Calculated properties

YCd2BiO6 in R3, neutral H interstitial, 30-atom cell, from the pure elements
functional: GGA-PBEsol
E$_{form}$: -0.49 eV

Ti$_{2}$MnIr$_{2}$CuGa$_{2}$ in P$\bar{4}$m2, neutral Ir-on-Cu antisite defect (IrCu), 32-atom simulation cell, with respect to the elemental phases
functional: MACE-MPA-0 (machine-learned potential)
E$_{form}$: -0.84 eV

KTcO$_{3}$ in P2$_{1}$/m, neutral O-site vacancy (VO) (4-fold site), 30-atom simulation cell, with respect to the elemental phases
functional: GGA-PBEsol
E$_{form}$: 3.09 eV

Nb2SSeTe2 in P3m1, #156, neutral V_Se, 24-atom simulation cell, with respect to the elemental phases
functional: MACE-MPA-0 (machine-learned potential)
remark: doubtful: it includes the strain energy of another functional's geometry
E$_{form}$: 2.80 eV

Cd$_{6}$ZnSe$_{3}$Te$_{4}$ in P1, neutral native Te interstitial ($\mathrm{Te_{i}}$), 28-atom simulation cell, with respect to the elemental phases
functional: optB88-vdW
remark: doubtful: it includes the strain energy of another functional's geometry
E$_{form}$: 2.19 eV

CsRbK$_{2}$Cl$_{4}$ in P2/m, neutral native Cl interstitial ($\mathrm{Cl_{i}}$), 32-atom simulation cell, with respect to the elemental phases
functional: PET-OMat-S (machine-learned potential)
E$_{form}$: 0.09 eV

Sc2GeO5 in C2/c, neutral O vacancy (site 5 of 8), 48-atom cell, from the pure elements
functional: GGA-PBEsol
E$_{form}$: 4.21 eV

Y3Ru2Ni in P4/mmm, neutral Ru vacancy, 24-atom cell, from the pure elements
functional: r2SCAN+rVV10
E$_{form}$: 0.68 eV

Hf$_{2}$Pd in Fd$\bar{3}$m, neutral Hf-site vacancy (VHf) (6-fold site), 24-site supercell, μ_Pd at the Pd-rich limit
functional: r²SCAN
E$_{form}$: 2.07 eV

HgGeF$_{6}$ in R$\bar{3}$, neutral Ge-on-Hg antisite defect (GeHg), 32-atom simulation cell, with respect to the elemental phases
functional: GGA-PBEsol
E$_{form}$: -1.77 eV

Pd13Tl9 in P-3m1, neutral Pd interstitial, 44-atom cell, Tl-rich
functional: BEEF-vdW
remark: doubtful: it includes the strain energy of another functional's geometry
E$_{form}$: 1.61 eV

Sr$_{2}$AgZn$_{4}$Ga$_{3}$ in P$\bar{4}$m2, neutral Ag-on-Zn antisite defect (AgZn) (site 3 of 3), 30-atom simulation cell, with respect to the elemental phases
functional: HSE
remark: doubtful: it includes the strain energy of another functional's geometry
E$_{form}$: 0.21 eV